Calculated properties

* monolayer of WSe2, one impact of a neutral 25 eV Kr atom, incident along the normal, on a line that passes 0.51 Å from Se at the top and 1.48 Å from W 1.7 Å below the top, slab at 0 K, depths below the host's highest atom, negative above it: r2SCAN molecular dynamics (remark: one trajectory, not a mean) distance from the projectile to its nearest atom (at 1.3 fs) 3.98 Å, distance from the projectile to its nearest atom (at 9.8 fs) 3.34 Å, distance from the projectile to its nearest atom (at 18.5 fs) 2.71 Å, distance from the projectile to its nearest atom (at 27.4 fs) 2.12 Å, distance from the projectile to its nearest atom (at 38.8 fs) 1.80 Å, distance from the projectile to its nearest atom (at 41.7 fs) 1.86 Å
* clean (100)-oriented tungsten surface, one impact of a neutral 25 eV He atom, incidence along the surface normal, impact parameters of 1.16 Å and 1.63 Å with respect to two first-layer W atoms, surface temperature 0 K, depth counted downward from the top host atom: r2SCAN molecular dynamics (remark: one trajectory, not a mean) distance from the projectile to its nearest atom (at 400 fs) 1.61 Å
* H-passivated Si(111) (one H per top Si) after 5.2 per nm² of H-to-Br exchange, one impact of a neutral 25 eV Ar atom, incident at 0° to the surface normal, trajectory 0.73 Å from Br (height 2.2 Å above the top) and 0.72 Å from a top-level Si, 0 K slab, depth zero at the host's highest atom and increasing inward: r2SCAN molecular dynamics (remark: one trajectory, not a mean) distance from the projectile to its nearest atom (at 1.2 fs) 3.85 Å, distance from the projectile to its nearest atom (at 7.1 fs) 3.22 Å, distance from the projectile to its nearest atom (at 13 fs) 2.59 Å, distance from the projectile to its nearest atom (at 19 fs) 2.01 Å, distance from the projectile to its nearest atom (at 26.9 fs) 1.64 Å, distance from the projectile to its nearest atom (at 28.5 fs) 1.66 Å
* reconstructed, unterminated β-Si3N4(0001) slab, one impact of a neutral 50 eV Ar atom, incidence at 55° to the normal, projectile path 0.82 Å from N 0.5 Å under the surface top and 1.53 Å from Si 1.9 Å under the surface top, 0 K slab, depths from the highest atom of the host, negative above it: r2SCAN molecular dynamics (remark: one trajectory, not a mean) distance from the projectile to its nearest atom (at 0.8 fs) 3.85 Å, distance from the projectile to its nearest atom (at 5 fs) 3.59 Å, distance from the projectile to its nearest atom (at 9.2 fs) 3.31 Å, distance from the projectile to its nearest atom (at 13.4 fs) 3.14 Å, distance from the projectile to its nearest atom (at 17.6 fs) 3.09 Å, distance from the projectile to its nearest atom (at 21.7 fs) 2.73 Å